Simulation summary

## amorphous InGaZnO<sub>4</sub> surface with OH at an areal density of 6.9 nm⁻², O atom (bonded to C, and to Ga of the surface) of intact adsorbed acetic acid, areal coverage of 0.86 per square nanometer
HSE06 ΔSCF on r²SCAN+rVV10 geometries results
remark: not checked against measurements; one small patch, and a learned potential made the glass; the surface is metastable, as it has a lower form
O 1s binding energy minus that of O bonded to C in gaseous AcOH: -0.95 eV